DFT results

pristine W(110), tris(cyclopentadienyl)lanthanum adsorbed on a full inhibitor layer of aniline (bound by aniline → C6H6N* + ½ H2; 2.7 per nm²), 1.48 nm² cell by transition-state theory on optB88-vdW//r²SCAN+rVV10 (remark: not checked against measurements; with estimated vibrations) => Arrhenius activation energy for molecular desorption (250 °C) 1.50 eV, 150 °C rate constant for desorption as the intact molecule, as log10(k/s⁻¹) 1.8, 250 °C rate constant for desorption as the intact molecule, as log10(k/s⁻¹) 5.2, 350 °C rate constant for desorption as the intact molecule, as log10(k/s⁻¹) 7.5
Si(100)-(2×1) with one Si–OH and one Si–H per dimer and all Si–OH sites along the same edge of the row, reaction O-H* + MoCl5 → O-MoCl4* + HCl at a full inhibitor layer of (dimethylamino)trimethylsilane (bound by SiMe3(NMe2) + H* → SiC3H9* + C2H7N; 3.4 per nm²), less one molecule per cell,, 1.18 nm² cell, gas at 10 Pa by transition-state theory on r²SCAN+rVV10 (remark: not checked against measurements; an electron may have moved between the precursor and the surface; its electronic state is in doubt; with estimated vibrations) => log10 of the net rate per site in s⁻¹ at 250 °C, for this reaction in the absence of competing ones -4.0, log10 of the net rate per site in s⁻¹ at 400 °C, for this reaction in the absence of competing ones -3.4, log10 of the net rate per site in s⁻¹ at 550 °C, for this reaction in the absence of competing ones -3.0
a-HfO₂ (6.7 OH/nm²), reaction C6H4N3* + H2O → benzotriazole + OH* at a full inhibitor layer of benzotriazole (bound by benzotriazole + OH* → C6H4N3* + H2O; 4.2 per nm²), 1.19 nm² cell, gas at 10 Pa by transition-state theory on HSE06-D3(BJ)//r²SCAN+rVV10 (remark: r2SCAN+rVV10 missed its lab check on layers' densities and losses; one patch of a glass that a learned potential made) => activation energy of the reaction from the adsorbed state, from the local Arrhenius slope at 250 °C 0.18 eV, lg(k/s⁻¹) for the reaction starting from the adsorbed state, 250 °C 10.7, activation energy from the local Arrhenius slope for gaseous product desorption at 250 °C 0.95 eV, decadic logarithm of the rate constant for release of the gaseous product from the surface in s⁻¹ at 250 °C 9.6, log10 of the reactive uptake coefficient at 250 °C -1.1
pristine Cu(111), reaction C5H7N2* + H2O → IMe + OH* at a full inhibitor layer of 1,3-dimethylimidazol-2-ylidene (bound by IMe → C5H7N2* + ½ H2; 3.4 per nm²), 1.48 nm² cell, gas at 10 Pa by transition-state theory on r²SCAN+rVV10 (remark: this method missed its lab check on layers' densities and losses; the loss may only thin the layer) => log10 of the net rate per site in s⁻¹ at 150 °C, for this reaction in the absence of competing ones -2.8, log10 of the net rate per site in s⁻¹ at 250 °C, for this reaction in the absence of competing ones -2.2, log10 of the net rate per site in s⁻¹ at 350 °C, for this reaction in the absence of competing ones -1.7, log10 of the net rate per site in s⁻¹ at 450 °C, for this reaction in the absence of competing ones -1.4
(2×2)-O/Ru(0001) with 1/4 ML of O at hcp sites, reaction HfCp(NMe2)3 → Hf(C5H5)(NMe2)2* + NMe2* (HfCp(NMe2)3 = (cyclopentadienyl)tris(dimethylamido)hafnium), 1.01 nm² cell by rev-vdW-DF2//r²SCAN+rVV10 (remark: r2SCAN+rVV10 missed its lab check on barriers; crowded by its periodic images; the adsorbed molecule has a nearly broken bond) => energy barrier with respect to the adsorbed state 0.38 eV
amorphous TiO2 with 4.1 OH per nm², carrying the product of O-H* + RuCpEt(CO)2 → O-Ru(C5H5)(CO)2* + C2H6, H2 adsorbed, 1.46 nm² cell, gas at 10 Pa by transition-state theory on HSE06-D3(BJ)//r²SCAN+rVV10 (remark: not checked against measurements; one patch of a glass that a learned potential made) => base-10 logarithm of the equilibrium fractional coverage of the intact adsorbate at 250 °C, without reactions -7.7
a-SiO₂ (4.1 OH/nm²), reaction O-H* + HfCp(NMe2)3 → O-Hf(C5H5)(NMe2)2* + HNMe2 (HfCp(NMe2)3 = (cyclopentadienyl)tris(dimethylamido)hafnium) at a full inhibitor layer of CF3COOH (bound by CF3COOH + OH* → C2O2F3* + H2O; 3.4 per nm²), less one molecule per cell,, 1.45 nm² cell, gas at 10 Pa by transition-state theory on r²SCAN+rVV10 (remark: not checked against measurements; one patch of a glass that a learned potential made; the slab has a lower form; with estimated vibrations) => log10 of the forward prefactor in s⁻¹ at 250 °C, with the adsorbed state as the initial state 11.6, lg(k/s⁻¹) for the reaction starting from the adsorbed state, 250 °C 12.5, decadic logarithm of the reverse reaction rate constant, k in s⁻¹, at 250 °C 11.2, log10 of the reactive uptake coefficient at 250 °C -0.3
AlN(0001), with NH2 on three in four of the top Al atoms and NH3 on the rest, carrying the product of Mo(cht)(CO)3 → Mo(cht)(CO)2* + CO, reaction Mo(cht)(CO)2* + H2 → Mo(cht)(CO)2(H2) (which leaves the surface), 1.00 nm² cell by HSE06-D3(BJ)//r²SCAN+rVV10 (remark: not checked against measurements; a higher saddle may lie on the way; an unconfirmed saddle; the polar slab has an unscreened field) => energy barrier with respect to the adsorbed state 0.69 eV, transition-state energy relative to the separated reactants 0.59 eV
a-MoO₃ with 4.1 OH/nm² (Mo native oxide model), reaction O-H* + Ru(tmm)(CO)3 → O-Ru(CO)3(tmm·H)* (Ru(tmm)(CO)3 = tricarbonyl(trimethylenemethane)ruthenium) at a full inhibitor layer of ethanol (bound by EtOH + OH* → C2H5O* + H2O; 3.4 per nm²), 1.46 nm² cell by optB88-vdW//r²SCAN+rVV10 (remark: not checked against measurements; from a constrained structure, not a true saddle; one patch of a glass that a learned potential made) => transition-state energy relative to the separated reactants -0.14 eV, energy barrier with respect to the adsorbed state 0.81 eV, change in transition-state energy on inhibition, inhibited minus uninhibited, most favourable site on each surface -0.14 eV
w-CoO(0001) with a bridging OH density of 5.7 × 10¹⁴ cm⁻² (Co native oxide model), bis(tert-butylimido)bis(dimethylamido)molybdenum adsorbed, 1.40 nm² cell by transition-state theory on HSE06-D3(BJ)//r²SCAN+rVV10 (remark: not checked against measurements) => Arrhenius activation energy for molecular desorption (250 °C) 1.52 eV, 150 °C rate constant for desorption as the intact molecule, as log10(k/s⁻¹) 5.0, 250 °C rate constant for desorption as the intact molecule, as log10(k/s⁻¹) 8.5, 350 °C rate constant for desorption as the intact molecule, as log10(k/s⁻¹) 10.9, 450 °C rate constant for desorption as the intact molecule, as log10(k/s⁻¹) 12.5
Ru(0001) surface covered by disordered RuO₂ with 3.8 OH/nm² (Ru native-oxide model), reaction MoCl5 → MoCl4* + Cl* at a full inhibitor layer of 3-hexyne (bound by hexyne → C6H10*; 0.6 per nm²), 1.57 nm² cell, gas at 10 Pa by transition-state theory on rev-vdW-DF2//r²SCAN+rVV10 (remark: not checked against measurements; from a constrained structure, not a true saddle; its electronic state is in doubt; one patch of a glass that a learned potential made; with estimated vibrations) => activation energy of the reaction from the adsorbed state, from the local Arrhenius slope at 400 °C 0.08 eV, lg(k/s⁻¹) for the reaction starting from the adsorbed state, 400 °C 12.6, decadic logarithm of the reverse reaction rate constant, k in s⁻¹, at 400 °C 12.2, log10 of the forward turnover frequency in s⁻¹ at 400 °C, neglecting the reverse reaction 4.1
amorphous Si₃N₄ with 4.3×10¹⁴ cm⁻² NH₂ and 4.3×10¹⁴ cm⁻² NH, reaction N-H* + Mn(iPr-amd)2 → N-Mn(iPr-amd)* + HiPr-amd (Mn(iPr-amd)2 = bis(N,N'-diisopropylacetamidinato)manganese), 2.33 nm² cell, gas at 10 Pa by transition-state theory on rev-vdW-DF2//r²SCAN+rVV10 (remark: this method missed its lab check on sticking probabilities; a higher saddle may lie on the way; its edge-sharing tetrahedra may be unusually reactive; one patch of a glass that a learned potential made; the adsorbed molecule has a nearly broken bond; the slab has a lower form) => log10 of the net rate per site in s⁻¹ at 150 °C, for this reaction in the absence of competing ones 1.2, log10 of the net rate per site in s⁻¹ at 250 °C, for this reaction in the absence of competing ones 1.5, log10 of the net rate per site in s⁻¹ at 350 °C, for this reaction in the absence of competing ones 1.5, log10 of the net rate per site in s⁻¹ at 450 °C, for this reaction in the absence of competing ones 1.2
pristine Rh(111), full inhibitor layer of butanethiol (bound by BuSH → C4H9S* + ½ H2), 0.99 nm² cell, 7.0 molecules per nm² by rev-vdW-DF2//r²SCAN+rVV10 (remark: r2SCAN+rVV10 missed its lab check on layers' densities and losses; its electronic state is in doubt) => average energy change of the reaction per molecule -1.64 eV
Cu2O(100) with 5.6 bridging OH per nm² (a model of copper's native oxide), carrying the product of O-H* + Ru(EtCp)(NC4H4) → O-Ru(EtCp)* + pyrrole, H2 adsorbed, 1.43 nm² cell by HSE06-D3(BJ)//r²SCAN+rVV10 (remark: not checked against measurements; the precursor's own reaction is doubtful) => non-dissociative adsorption energy (negative if bound) -0.14 eV
bare TiN(100) slab, reaction [C2H5O]* + Ru(chd)(CO)3 → [C2H5O]Ru(chd)(CO)2* + CO (Ru(chd)(CO)3 = tricarbonyl(1,3-cyclohexadiene)ruthenium) at a full inhibitor layer of ethanol (bound by EtOH → C2H5O* + ½ H2; 6.7 per nm²), 1.78 nm² cell by optB88-vdW//r²SCAN+rVV10 (remark: not checked against measurements; from a constrained structure, not a true saddle) => transition-state energy relative to the separated reactants 5.18 eV
adsorbate-free (111) surface of CoSi₂ whose outermost trilayer is Si-Co-Si, reaction C4H9S* → C4H9* + S* at a full inhibitor layer of butanethiol (bound by BuSH → C4H9S* + H*; 3.6 per nm²), 1.10 nm² cell by rev-vdW-DF2//r²SCAN+rVV10 (remark: r2SCAN+rVV10 missed its lab check on layers' densities and losses; the products may lie far above their lowest places) => reaction energy to the adsorbed products -0.73 eV
clean C54-TiSi₂(001), reaction Ru(EtCp)(dmpd) → C14H19Ru* + H* (by C-H scission; Ru(EtCp)(dmpd) = (2,4-dimethylpentadienyl)(ethylcyclopentadienyl)ruthenium), 1.57 nm² cell by optB88-vdW//r²SCAN+rVV10 (remark: r2SCAN+rVV10 missed its lab check on barriers; a higher saddle may lie on the way; the slab has a lower form) => transition-state energy relative to the separated reactants -1.93 eV
Si₀.₅Ge₀.₅(100) whose mixed Si-Ge dimers bear OH on Si and H on Ge, on alternating sides of the row, reaction O-H* + Ru(EtCp)2 → O-Ru(EtCp)* + EtCpH (Ru(EtCp)2 = bis(ethylcyclopentadienyl)ruthenium) at a full inhibitor layer of (dimethylamino)trimethylsilane (bound by SiMe3(NMe2) + H* → SiC3H9* + C2H7N; 3.3 per nm²), less one molecule per cell,, 1.22 nm² cell, gas at 10 Pa by transition-state theory on r²SCAN+rVV10 (remark: not checked against measurements; one random arrangement of the alloy; with estimated vibrations) => log10 of the net rate per site in s⁻¹ at 150 °C, for this reaction in the absence of competing ones -19.1, log10 of the net rate per site in s⁻¹ at 250 °C, for this reaction in the absence of competing ones -15.8, log10 of the net rate per site in s⁻¹ at 350 °C, for this reaction in the absence of competing ones -13.6
amorphous Al2O3 with 7.2 OH per nm², reaction O-H* + SiHCl3 → O-SiHCl2* + HCl, 1.11 nm² cell by rev-vdW-DF2//r²SCAN+rVV10 (remark: r2SCAN+rVV10 missed its lab check on barriers; a lower path may exist; an adduct forms first, over the path's highest saddle; one patch of a glass that a learned potential made; the slab has a lower form) => transition-state energy of an earlier step on adsorption (relative to the separated reactants) -0.30 eV
pristine cubic TaN(100), distorted, reaction Ru(dmbd)(CO)3 → RuC9H10O3* (in which its C bonds to the surface's N; Ru(dmbd)(CO)3 = tricarbonyl(2,3-dimethylbutadiene)ruthenium), 1.54 nm² cell by rev-vdW-DF2//r²SCAN+rVV10 (remark: r2SCAN+rVV10 missed its lab check on barriers; a structure isn't fully relaxed; its electronic state is in doubt; the ideal slab's distortion is peculiar to this cell) => transition-state energy relative to the separated reactants -1.40 eV
bare TiC(100) slab, tricarbonyl(trimethylenemethane)ruthenium adsorbed, 1.21 nm² cell by r²SCAN+rVV10 (remark: not checked against measurements; a lower, reacted state exists) => non-dissociative adsorption energy (negative if bound) -1.77 eV
amorphous Si₂N₂O functionalized with NH₂ at 1.7/nm², OH at 3.4/nm² and NH at 3.4/nm², reaction N-H* + Hf(OtBu)4 → N-Hf(OtBu)3* + tBuOH (Hf(OtBu)4 = tetrakis(tert-butoxo)hafnium), 1.18 nm² cell by r²SCAN+rVV10 (remark: this method missed its lab check on barriers; a lower, reacted state exists; crowded by its periodic images; its edge-sharing tetrahedra may be unusually reactive; one patch of a glass that a learned potential made; the slab has a lower form) => energy barrier with respect to the adsorbed state 0.67 eV